DFT results

compound & symmetry & method & result \\
\hline
AgGeKS$_{3}$ & P2$_{1}$, monoclinic & PBE+D3(BJ) & mean atomic volume 24.3 Å³/atom \\
Cd$_{2}$Mg$_{2}$NiZn & F222, orthorhombic & vdW-DF2 & ΔH$_{f}$ -0.14 eV/atom \\